First-principles data

compound; case; method; result
gaseous Mn(iPr-amd); name: (N,N'-diisopropylacetamidinato)manganese; ωB97M-V//ωB97X-D3(BJ); "Mn 4s character of the vertically ionized orbital 68 %; N 2p character of the vertically ionized orbital 10 %; proportion of the orbital vacated on vertical ionisation lying outside the occupied shells of the free atoms 14 %; RMS radius of the vertically ionized orbital 1.9 angstrom"
gaseous Mn(MeCp); name: (methylcyclopentadienyl)manganese; ωB97M-V//ωB97X-D3(BJ); "Mn 4s character of the vertically ionized orbital 87 %; proportion of the orbital vacated on vertical ionisation lying outside the occupied shells of the free atoms 8 %; RMS radius of the vertically ionized orbital 1.8 angstrom"